Computed values

Pd6AuIn2 (C2/m) by PET-OMat-S (machine-learned potential) (remark: without LO-TO splitting) => ω_max(Γ) 174 cm^-1
Bi2Sb2SeTe5 (Cm), +1.5% shear strain between [100] and [010] by DFT-LDA => calculated bandgap energy 0.23 eV